| Compound | System | Method | Remark | Result |
|---|---|---|---|---|
| hydrolytic ring opening of the silicon nitride model cluster Si(NH2)2NH(SiH2NH)3 at the Si–N bond of Si(NH2)2-NH with H3PO4 assistance in aqueous solution | plus 3 explicit H2O, etchant conc. 1 M, proceeding associatively | ωB97M-V/C-PCM//B3LYP-D4 | this method missed its lab check | Gibbs energy of the third reaction intermediate (adduct) minus the summed Gibbs energies of the individual reactants at 25 °C -1.7 kJ/mol; Gibbs free energy of the fourth intermediate (adduct) relative to the separated reactants at 25 °C -22.3 kJ/mol; free energy of TS5 (Si-O bond breaking) at 25 °C with respect to the separated reactants 15.3 kJ/mol; Gibbs free energy of the fifth intermediate (adduct) relative to the separated reactants at 25 °C -40.2 kJ/mol; ΔG_TS6 relative to the separated reactants, H-transfer step, 25 °C -4.9 kJ/mol; Gibbs free energy of intermediate 6 (adduct) relative to the separated reactants at 25 °C -12.6 kJ/mol |
| the aqueous cleavage of the Ga-O bond of Ga(OH)2(H2O)-OSi(OH)3 (a cluster model of a silicate of Ga) by H2O2 (keeping its O-O bond) | 3 further explicit waters, etchant at 1 mol/L, a path on which the metal first binds the new group | PBE0-D3(BJ)/SMD//B3LYP-D4 | this method missed its lab check; includes the metal's uptake of water; the metal may hold too few waters; forms with a further bridge, which can be much lower, were left out | Gibbs free energy of the third intermediate (bond intact, new non-water ligand on the metal) relative to the separated reactants at 25 °C 18.2 kJ/mol; Gibbs free energy of the fourth transition state (Ga-O bond cleavage) relative to the separated reactants at 25 °C 36.2 kJ/mol; ΔG of the product complex vs. separated reactants (25 °C) 5.5 kJ/mol |
| reaction of the silicon oxynitride model cluster Si(NH2)3-OSiH3 with H3PO4 and H3O⁺ in water to break the Si–O bond | associative reaction path, 1 M etchant as a preformed complex, 3 added explicit waters | ωB97M-V/SMD//B3LYP-D4 | this method missed its lab check | Gibbs energy of the third reaction intermediate (adduct) minus the summed Gibbs energies of the individual reactants at 25 °C -140.0 kJ/mol; ΔG(separated reactants → TS4) at 25 °C (H transfer with Si–O bond breaking) -63.4 kJ/mol; ΔG of the product complex vs. separated reactants (25 °C) -82.2 kJ/mol |
| aqueous cleavage of the Si-O bond of SiF-O at a corner of the prism Si6O9, on the edge between its two triangles, whose other corners bear H (a cluster model of SiO2) by water | model with 3 extra explicit waters, reacting associatively in pure water | r2SCAN-D4/SMD//B3LYP-D4 | this method missed its lab check | Gibbs energy of the third reaction intermediate (adduct) minus the summed Gibbs energies of the individual reactants at 25 °C 53.5 kJ/mol; Gibbs free energy of the fourth transition state (Si-O bond cleavage) relative to the separated reactants at 25 °C 56.7 kJ/mol; ΔG of the product complex vs. separated reactants (25 °C) 3.1 kJ/mol |
| NH3-assisted hydrolysis of the Si–O bond in the silicon oxynitride cluster model Si(NH2)2(OH)-OSiH3 in aqueous solution | plus 3 explicit H2O, etchant conc. 1 M, proceeding associatively | LC-ωPBE-D3(BJ)/SMD//B3LYP-D4 | this method missed its lab check | Gibbs energy of the third reaction intermediate (adduct) minus the summed Gibbs energies of the individual reactants at 25 °C -9.9 kJ/mol; ΔG(isolated reactants → TS4 with 2 H transfers) at 25 °C 26.5 kJ/mol; Gibbs free energy of the fourth intermediate (adduct) relative to the separated reactants at 25 °C 11.8 kJ/mol; Gibbs energy of the fifth transition state relative to the separated reactants (Si-O forms, 25 °C) 58.2 kJ/mol; Gibbs free energy of the fifth intermediate (adduct) relative to the separated reactants at 25 °C -17.5 kJ/mol; Gibbs energy of the sixth activated complex (Si-O cleavage) minus the summed Gibbs energies of the isolated reactants at 25 °C 49.1 kJ/mol |
| H-rich nitride or polysilazane cluster SiH(NH2)2-H: Si-H bond cleavage by aqueous HF2⁻ | plus 3 explicit H2O, etchant conc. 1 M, proceeding associatively | ωB97M-V/C-PCM//B3LYP-D4 | this method missed its lab check | Gibbs free energy of intermediate 3 (bond cleaved, new group on the central atom) relative to the separated reactants at 25 °C 17.2 kJ/mol; Gibbs free energy of the fourth transition state (H transfer) relative to the separated reactants at 25 °C 26.8 kJ/mol; ΔG of the product complex vs. separated reactants (25 °C) -95.6 kJ/mol |
| the aqueous cleavage of the Si-N bond of SiF3-NHSiH3 (a cluster model of silicon nitride) by F⁻ | 6 further explicit waters, etchant at 1 mol/L, associative path | LC-ωPBE-D3(BJ)/SMD//B3LYP-D4 | this method missed its lab check | Gibbs energy of the third reaction intermediate (adduct) minus the summed Gibbs energies of the individual reactants at 25 °C -9.2 kJ/mol; Gibbs free energy of the fourth intermediate (adduct) relative to the separated reactants at 25 °C -65.2 kJ/mol; free energy of TS5 (Si-N bond breaking) at 25 °C with respect to the separated reactants -38.9 kJ/mol; ΔG of the product complex vs. separated reactants (25 °C) -51.7 kJ/mol |
| the aqueous cleavage of the Si-N bond of SiF3-N(CH3)SiH3 (a cluster model of SiCN) by H3PO4 | 3 further explicit waters, etchant at 1 mol/L, associative path | LC-ωPBE-D3(BJ)/SMD//B3LYP-D4 | this method missed its lab check | Gibbs energy of the third reaction intermediate (adduct) minus the summed Gibbs energies of the individual reactants at 25 °C -41.5 kJ/mol; ΔG of the product complex vs. separated reactants (25 °C) -63.3 kJ/mol |
| aqueous cleavage of the Si-Si bond of SiH2(NH2)-SiH3 (a cluster model of silicon-rich nitride) by F⁻ | plus 3 explicit H2O, etchant conc. 1 M, proceeding associatively | PBE0-D3(BJ)/SMD//B3LYP-D4 | this method missed its lab check | Gibbs energy of the third reaction intermediate (adduct) minus the summed Gibbs energies of the individual reactants at 25 °C 28.0 kJ/mol; Gibbs energy of the fourth transition state relative to the separated reactants (Si-Si breaks, 25 °C) 50.9 kJ/mol; Gibbs energy of the fourth intermediate relative to the separated reactants, with the bond broken and a new group on the center, 25 °C 10.0 kJ/mol; Gibbs energy of the hydrogen-transfer transition state TS5 referenced to infinitely separated reactants at 25 °C 16.8 kJ/mol; ΔG of the product complex vs. separated reactants (25 °C) -58.5 kJ/mol |
| silicon–oxygen bond rupture by F⁻ in water for the SiF3–OTi(OH)3 cluster representing titanium silicate | plus 3 explicit H2O, etchant conc. 1 M, proceeding associatively | ωB97M-V/SMD//B3LYP-D4 | this method missed its lab check; includes the metal's uptake of water; the metal may hold too few waters; forms with a further bridge, which can be much lower, were left out | Gibbs energy of the third reaction intermediate (adduct) minus the summed Gibbs energies of the individual reactants at 25 °C -19.7 kJ/mol; Gibbs free energy of the fourth transition state (Si-O bond cleavage) relative to the separated reactants at 25 °C 19.2 kJ/mol; ΔG of the product complex vs. separated reactants (25 °C) -5.8 kJ/mol |